Calculated properties

Compound; Symmetry; Theory; Result
Pd2PtGe; P4/mmm; r2SCAN; "plasma frequency 2.31 eV; rms Fermi velocity 3.53 ×10⁵ m/s; resistivity times mean free path 33.7 ×10⁻¹⁶ Ω m²; lowest plasma frequency 2.21 eV; highest plasma frequency 2.50 eV; resistivity times mean free path along best axis 26.8 ×10⁻¹⁶ Ω m²"
YNaCs2Sb2; No. 72; HSE06; calculated band gap 1.8 eV